Calculated properties

Q: What does r2SCAN give for a nitrogen atom occupying an oxygen lattice site complexed with a hydrogen interstitial defect in Hf1 O2 (Pca21) (q = -2, 4-coordinate O site, point group C1)?
A: The average H–Hf bond length over 2 bonds to the defect H is 1.989 Å, the average N–Hf bond length over 4 bonds to the defect N is 2.121 Å and the total magnetic moment (spin contribution) is 0 μB.